Calculated properties

When interstitial H in NiBe4Al (F-43m) is calculated with BEEF-vdW, the binding energy E_b of one inserted H atom is -1.53 eV, the relaxation volume of one H interstitial is 4.2 Å³ and the change in total magnetization of the cell upon insertion of one H atom is 0.00 Bohr magnetons.
When interstitial H in Ca6Cu16Al7 (Fm-3m) is calculated with r2SCAN, the binding energy E_b of one inserted H atom is 1.20 eV and the relaxation volume of one H interstitial is -6.3 Å³.
When H at an interstitial site in Li11Ir7Pt4Ga22 (C2/m, no. 12) is calculated with r2SCAN, the binding energy E_b of one inserted H atom is -0.70 eV, the relaxation volume of one H interstitial is 6.2 Å³ and the change in total magnetization of the cell upon insertion of one H atom is 0.00 Bohr magnetons.
We ran r2SCAN on interstitial H in Ca5Pd2Tl (I4/mcm) and found that its binding energy E_b of one inserted H atom is 0.71 eV, its relaxation volume of one H interstitial is -6.1 Å³ and its change in total magnetization of the cell upon insertion of one H atom is 0.00 Bohr magnetons.
When H at an interstitial site in CaPr2Pt2 (R-3, no. 148) is calculated with r2SCAN (remark: 4f moments left out), the binding energy E_b of one inserted H atom is 0.83 eV, the relaxation volume of one H interstitial is -3.4 Å³ and the change in total magnetization of the cell upon insertion of one H atom is 0.00 Bohr magnetons.
We ran r2SCAN on H at an interstitial site in Mg2OsSi3 (P6_3/mmc, no. 194) and found that its binding energy E_b of one inserted H atom is -0.76 eV, its relaxation volume of one H interstitial is 2.6 Å³ and its change in total magnetization of the cell upon insertion of one H atom is 0.00 Bohr magnetons.
We ran BEEF-vdW on H at an interstitial site in PaAl4 (I4/mmm, no. 139) and found that its binding energy E_b of one inserted H atom is -0.15 eV, its relaxation volume of one H interstitial is 2.4 Å³ and its change in total magnetization of the cell upon insertion of one H atom is -1.46 Bohr magnetons.
When H at an interstitial site in LiRhIrSi2 (P4/nmm, no. 129) is calculated with r2SCAN, the binding energy E_b of one inserted H atom is -0.38 eV, the relaxation volume of one H interstitial is 1.5 Å³ and the change in total magnetization of the cell upon insertion of one H atom is 0.00 Bohr magnetons.
We ran r2SCAN on H at an interstitial site in HfVMoGa4 (I-4m2, no. 119) and found that its binding energy E_b of one inserted H atom is -0.57 eV, its relaxation volume of one H interstitial is 2.5 Å³ and its change in total magnetization of the cell upon insertion of one H atom is 0.02 Bohr magnetons.
We ran r2SCAN on H at an interstitial site in LaNiSi (P4/nmm, no. 129) and found that its binding energy E_b of one inserted H atom is 0.83 eV, its relaxation volume of one H interstitial is 5.8 Å³ and its change in total magnetization of the cell upon insertion of one H atom is 0.00 Bohr magnetons.
When interstitial H in TiNi2Si2 (I4/mmm) is calculated with r2SCAN, the binding energy E_b of one inserted H atom is -0.67 eV, the relaxation volume of one H interstitial is 2.3 Å³ and the change in total magnetization of the cell upon insertion of one H atom is -0.71 Bohr magnetons.
When interstitial H in Dy2NiCu2Si5 (P4mm) is calculated with r2SCAN (remark: 4f moments left out), the binding energy E_b of one inserted H atom is -0.58 eV, the relaxation volume of one H interstitial is 3.1 Å³ and the change in total magnetization of the cell upon insertion of one H atom is 0.00 Bohr magnetons.
When H at an interstitial site in ZrTa2WC4 (Cmmm, no. 65) is calculated with r2SCAN, the binding energy E_b of one inserted H atom is -1.50 eV, the relaxation volume of one H interstitial is 4.4 Å³ and the change in total magnetization of the cell upon insertion of one H atom is 0.00 Bohr magnetons.
When interstitial H in Dy2MgPd2 (P4/mbm) is calculated with r2SCAN (remark: 4f moments left out), the binding energy E_b of one inserted H atom is 0.59 eV, the relaxation volume of one H interstitial is -1.0 Å³ and the change in total magnetization of the cell upon insertion of one H atom is 0.00 Bohr magnetons.
We ran r2SCAN on H at an interstitial site in ThCu4Al8 (I4/mmm, no. 139) and found that its binding energy E_b of one inserted H atom is -0.61 eV, its relaxation volume of one H interstitial is 1.9 Å³ and its change in total magnetization of the cell upon insertion of one H atom is 0.00 Bohr magnetons.
We ran r2SCAN on interstitial H in MoAl6 (Cmcm) and found that its binding energy E_b of one inserted H atom is 0.11 eV, its relaxation volume of one H interstitial is 0.8 Å³ and its change in total magnetization of the cell upon insertion of one H atom is 0.00 Bohr magnetons.
When H at an interstitial site in PtGe2 (Pnnm, no. 58) is calculated with r2SCAN, the binding energy E_b of one inserted H atom is -0.40 eV, the relaxation volume of one H interstitial is 9.0 Å³ and the change in total magnetization of the cell upon insertion of one H atom is 0.00 Bohr magnetons.
When H at an interstitial site in SmCu4Al8 (I4/mmm, no. 139) is calculated with BEEF-vdW (remark: 4f moments left out), the binding energy E_b of one inserted H atom is -0.83 eV, the relaxation volume of one H interstitial is 3.0 Å³ and the change in total magnetization of the cell upon insertion of one H atom is 0.00 Bohr magnetons.
We ran r2SCAN on H at an interstitial site in GdYCu4 (Imm2, no. 44) and found that its binding energy E_b of one inserted H atom is 0.20 eV, its relaxation volume of one H interstitial is 1.8 Å³ and its change in total magnetization of the cell upon insertion of one H atom is 0.05 Bohr magnetons.
When H at an interstitial site in C15 GdPt2 is calculated with r2SCAN, the binding energy E_b of one inserted H atom is -0.34 eV, the relaxation volume of one H interstitial is 4.3 Å³ and the change in total magnetization of the cell upon insertion of one H atom is 0.25 Bohr magnetons.
We ran PBEsol on H at an interstitial site in LuPt2Si2 (C2/m, no. 12) and found that its binding energy E_b of one inserted H atom is -0.43 eV, its relaxation volume of one H interstitial is 2.0 Å³ and its change in total magnetization of the cell upon insertion of one H atom is 0.00 Bohr magnetons.
We ran r2SCAN on interstitial H in Gd2Ni (P63/mmc) and found that its binding energy E_b of one inserted H atom is 0.79 eV, its relaxation volume of one H interstitial is 1.3 Å³ and its change in total magnetization of the cell upon insertion of one H atom is -0.37 Bohr magnetons.
We ran r2SCAN on H at an interstitial site in ScMg3 (P-3m1, no. 164) and found that its binding energy E_b of one inserted H atom is 1.03 eV, its relaxation volume of one H interstitial is 3.6 Å³ and its change in total magnetization of the cell upon insertion of one H atom is -1.03 Bohr magnetons.
When H at an interstitial site in CuAl4Sb3Te2 (C2, no. 5) is calculated with PBE, the binding energy E_b of one inserted H atom is -0.85 eV, the relaxation volume of one H interstitial is -2.2 Å³ and the change in total magnetization of the cell upon insertion of one H atom is 0.00 Bohr magnetons.
We ran r2SCAN on H at an interstitial site in ZrGa2Al (P4/mmm, no. 123) and found that its binding energy E_b of one inserted H atom is -0.72 eV, its relaxation volume of one H interstitial is 8.3 Å³ and its change in total magnetization of the cell upon insertion of one H atom is 0.00 Bohr magnetons.
When interstitial H in VCoB3 (Cmcm) is calculated with r2SCAN, the binding energy E_b of one inserted H atom is -1.25 eV, the relaxation volume of one H interstitial is 2.4 Å³ and the change in total magnetization of the cell upon insertion of one H atom is 0.00 Bohr magnetons.
We ran r2SCAN on H at an interstitial site in Ca3Pd13Sb2 (Cmmm, no. 65) and found that its binding energy E_b of one inserted H atom is 0.19 eV.
We ran r2SCAN on H at an interstitial site in DyNiPt3Al5 (Cm, no. 8) (remark: 4f moments left out) and found that its binding energy E_b of one inserted H atom is -0.16 eV, its relaxation volume of one H interstitial is 3.7 Å³ and its change in total magnetization of the cell upon insertion of one H atom is 0.00 Bohr magnetons.
We ran r2SCAN on H at an interstitial site in TiV2B6 (P6/mmm, no. 191) and found that its binding energy E_b of one inserted H atom is -1.99 eV, its relaxation volume of one H interstitial is 2.3 Å³ and its change in total magnetization of the cell upon insertion of one H atom is 0.00 Bohr magnetons.
We ran r2SCAN on interstitial H in Rh2BeSi (P4/mmm) and found that its binding energy E_b of one inserted H atom is -1.16 eV, its relaxation volume of one H interstitial is 3.6 Å³ and its change in total magnetization of the cell upon insertion of one H atom is 0.00 Bohr magnetons.
We ran LDA on H at an interstitial site in ThIr3B2 (P6/mmm, no. 191) and found that its binding energy E_b of one inserted H atom is -0.52 eV, its relaxation volume of one H interstitial is 3.3 Å³ and its change in total magnetization of the cell upon insertion of one H atom is 0.00 Bohr magnetons.
When H at an interstitial site in Lu3Y2Pt2In (I-42m, no. 121) is calculated with r2SCAN, the binding energy E_b of one inserted H atom is 1.21 eV, the relaxation volume of one H interstitial is -0.2 Å³ and the change in total magnetization of the cell upon insertion of one H atom is -0.95 Bohr magnetons.